Calculated properties

According to DFT (PBEsol), trigonal ordered Sc₂Ni₃Si₀.₅Ge₀.₅ (space group #164) has an E_form of -0.74 eV/atom.